DFT results

| compound | symmetry | case | theory | remark | hole mass (harmonic mean over directions) [m_e] |
|---|---|---|---|---|---|
| calcite-type AlBO3 | - | - | TPSS | - | 1.248 |
| MgPb2Hg2Te5 | Imm2, No. 44 | - | PBEsol | doubtful | 0.534 |
| CaAlCl5 | C2/c | - | r2SCAN | doubtful | 2.062 |
| Ba2PbO2S2 | P21/m, No. 11 | same cell size and shape as Ba2GeO2S2 | r2SCAN | - | 0.923 |
| C8H7ClO2Ru | P-1, No. 2 | - | optB88-vdW | doubtful | 8.059 |
| Ba2Sr2Se3Te | I4/mmm, No. 139 | under 6 GPa | r2SCAN | doubtful | 0.400 |
| CuBS2 | P21, No. 4 | uniaxial [001] strain of +1.5%, laterally clamped | HSE06 | doubtful | 1.368 |
| YAlN2 | C2/m | - | WC | - | 0.377 |